{"compound": "cubic CaTiO3", "space_group": "#221", "method": "r2SCAN", "formation enthalpy [eV/atom]": -3.4, "experiment": "CaTiO3 (Pnma): formation enthalpy = -1658.5 kJ/mol (298 K)"}
{"compound": "YMgCu4", "space_group": "#65", "method": "r2SCAN", "cell volume per atom [Å³ per atom]": 16}
{"compound": "HgAuTe2", "space_group": "#166", "method": "r²SCAN+rVV10", "magnetization M [Bohr magnetons per atom]": 0.0}
{"compound": "Mg2Fe2Tc2O9", "space_group": "#165", "system": "(0001) slab", "method": "r2SCAN", "ionisation energy [eV]": 4.6}
{"compound": "FeOBr", "space_group": "Pca21", "method": "r²SCAN+U", "density [g/cm³]": 3.66, "energy relative to the most stable decomposition products [meV/atom]": 63}
{"compound": "V2SiO4", "space_group": "#227", "method": "HSE06", "largest atom-resolved magnetic moment [Bohr magnetons]": 2.14, "saturation magnetization [T]": 0.00, "FM stabilisation energy against the most favourable competing order [meV per magnetic atom]": -366}
{"compound": "Ta3CoB4", "space_group": "Pmmn", "method": "r2SCAN", "calculated Eg [eV]": 0.0}
{"compound": "FeNi4", "space_group": "#87", "system": "(101) slab", "method": "r2SCAN", "specific surface energy [J/m^2]": 2.6}
{"compound": "CaC2As2", "space_group": "#2", "system": "NM calculation", "method": "r2SCAN", "cell volume per atom [Å³ per atom]": 19}
{"compound": "La3Ru7", "space_group": "#2", "method": "r2SCAN", "calculated Eg [eV]": 0.0}
{"compound": "CoRhZrTe6", "space_group": "#156", "method": "r²SCAN+rVV10", "magnetization M [Bohr magnetons per atom]": 0.0}
{"compound": "Sc2TiSi", "space_group": "P42/n", "method": "r2SCAN", "density [g/cm³]": 3.51, "cohesive energy [eV/atom]": 4.77, "density of states at the Fermi energy [per eV per atom]": 0.882}
{"compound": "I-Cu2WS4", "method": "DD-r²SCANH with spin-orbit coupling", "DD-r2SCANH minimum direct gap minus fundamental gap [eV]": 0.33}
{"compound": "CsAg", "space_group": "#221", "method": "r2SCAN", "density [g/cm³]": 4.59, "energy relative to the most stable decomposition products [meV/atom]": 106, "cohesive energy [eV/atom]": 1.67, "density of states at the Fermi energy [per eV per atom]": 0.03}
{"compound": "AgFeO(SeO3)", "space_group": "#62", "method": "r²SCAN+U+rVV10", "calculated Eg [eV]": 1.8}
{"compound": "Ba3Mn3O7", "space_group": "#9", "method": "HSE06", "calculated min. direct gap [eV]": 2.71, "density [g/cm³]": 5.66, "energy relative to the most stable decomposition products [meV/atom]": 42}
{"compound": "Sr2As", "space_group": "R-3m", "system": "(0001) surface", "method": "r²SCAN+rVV10", "specific surface energy [J/m^2]": 0.3}
{"compound": "MnFe2O4", "space_group": "#148", "method": "r²SCAN+U", "formation enthalpy [eV/atom]": -1.7, "experiment": "MnFe2O4 (cubic, Fd-3m): formation enthalpy = -1226 kJ/mol, or -1.815 eV/atom (298 K)"}
{"compound": "Y4CoSi2", "space_group": "C2/m", "method": "r2SCAN", "formation enthalpy [eV/atom]": -0.6}
{"compound": "HgSb2", "space_group": "#98", "method": "r²SCAN with spin-orbit coupling", "E_inv (r2SCAN, negative for inverted bands) [eV]": -0.60}
{"compound": "P4S10", "space_group": "#186", "method": "r²SCAN+rVV10", "cell volume per atom [Å³ per atom]": 28}
{"compound": "V3Se5", "space_group": "#194", "method": "r²SCAN+rVV10", "remark": "the magnetic order is undecided", "largest atom-resolved magnetic moment [Bohr magnetons]": 1.84, "saturation magnetization [T]": 0.36, "abs(P(EF)) [%]": 100, "FM stabilisation energy against the most favourable competing order [meV per magnetic atom]": 2}
{"compound": "ilmenite-type LiAsO3", "space_group": "#148", "method": "r2SCAN", "shear modulus G [GPa]": 53, "tensile modulus [GPa]": 137}
{"compound": "Zn2GeO3", "space_group": "P21/c", "method": "r2SCAN", "calculated min. direct gap [eV]": 3.19}